Simulation summary

Mo$_3$Cr in Immm, orthorhombic (-1% (001) biaxial strain) was studied in DFT-r2SCAN, where its density of states N(E) averaged over approximately E$_F$ ± 0.2 eV equals 0.607 states/eV per atom, its Fermi-surface average of v$_F$ equals 6.414 10⁵ m/s, its strain energy equals 4.035 meV atom⁻¹ and its ⟨σ$_∥$⟩ (tension positive) equals -4.707 GPa. Within TM, Bi$_2$O$_2$Te (bismuth oxytelluride) in I4/mmm, tetragonal (uniaxial strain ε = +3% along [001]) is found to have a density of states N(E) averaged over approximately E$_F$ ± 0.2 eV of 0.064 states/eV per atom, a strain energy of 4.064 meV atom⁻¹ and a uniaxial tensile stress (negative in compression) of 2.335 GPa. Within MGGAC, Cu$_3$PSe$_4$ (copper selenophosphate) in P$\bar{4}$3m, cubic (+0.5% (001) biaxial strain) is found to have a density of states N(E) averaged over approximately E$_F$ ± 0.2 eV of 0.273 states/eV per atom. Within DFT (LDA), ordered W$_{0.5}$Mo$_{0.5}$Pt in I4/mmm, tetragonal is found to have a density of states N(E) averaged over approximately E$_F$ ± 0.2 eV of 0.759 states/eV per atom and a Fermi-surface average of v$_F$ of 4.031 10⁵ m/s. Within DFT-HSE06, Sc$_3$AlSi$_2$ in Immm, orthorhombic is found to have a density of states N(E) averaged over approximately E$_F$ ± 0.2 eV of 0.447 states/eV per atom. Within optB86b-vdW+SOC, VAuGa in P$\bar{6}$2m, hexagonal (remark: not the ground state) is found to have a density of states N(E) averaged over approximately E$_F$ ± 0.2 eV of 0.986 states/eV per atom, a maximum atom-resolved spin moment of 2.069 μ_B and a maximum on-site orbital magnetic moment (absolute value) of 0.017 μ_B. Within DFT-r2SCAN, Hf$_2$ZrVN$_4$ in P3m1, trigonal (lattice parameters set to Hf$_2$ZrTaN$_4$ values) is found to have a density of states N(E) averaged over approximately E$_F$ ± 0.2 eV of 0.486 states/eV per atom. ZrAuCuSn in F$\bar{4}$3m, cubic was studied in DFT-r2SCAN, where its density of states N(E) averaged over approximately E$_F$ ± 0.2 eV equals 0.409 states/eV per atom. Within PBEsol+SOC, MnSi$_2$ (manganese disilicide) in P6$_4$22, hexagonal is found to have a density of states N(E) averaged over approximately E$_F$ ± 0.2 eV of 0.389 states/eV per atom, a maximum atom-resolved spin moment of 1.060 μ_B and a maximum on-site orbital magnetic moment (absolute value) of 0.004 μ_B. MoPt2-type CrNi2 in Immm was studied in DFT-r2SCAN, where its density of states N(E) averaged over approximately E$_F$ ± 0.2 eV equals 0.892 states/eV per atom and its Fermi-surface average of v$_F$ equals 2.979 10⁵ m/s. Within rSCAN, InN (indium(III) nitride) in P$\bar{6}$m2, hexagonal is found to have a density of states N(E) averaged over approximately E$_F$ ± 0.2 eV of 0.101 states/eV per atom. Within DFT (LDA), Lu2PbI2 in R-3m (-2.25% biaxial strain in the (0001) plane) is found to have a density of states N(E) averaged over approximately E$_F$ ± 0.2 eV of 0.230 states/eV per atom. Within TASK, CaGa3Al in I4mm (at 2 GPa) is found to have a density of states N(E) averaged over approximately E$_F$ ± 0.2 eV of 0.159 states/eV per atom. Within DFT (LDA), LaCu in Cmcm, orthorhombic is found to have a density of states N(E) averaged over approximately E$_F$ ± 0.2 eV of 0.921 states/eV per atom and a Fermi-surface average of v$_F$ of 2.859 10⁵ m/s. Within rMS-RPBEl, Sc$_2$IrAg in P4/mmm, tetragonal is found to have a density of states N(E) averaged over approximately E$_F$ ± 0.2 eV of 0.580 states/eV per atom and a Fermi-surface average of v$_F$ of 5.192 10⁵ m/s. WMo$_8$ in I4/mmm, tetragonal was studied in DFT-PBEsol, where its density of states N(E) averaged over approximately E$_F$ ± 0.2 eV equals 0.607 states/eV per atom, its shear modulus (VRH average) equals 130.9 GPa, its VRH Young's modulus equals 340.7 GPa, its elastic constant C$_{11}$ equals 504.9 GPa, its elastic constant C$_{12}$ equals 172.1 GPa and its elastic constant C$_{13}$ equals 178.0 GPa.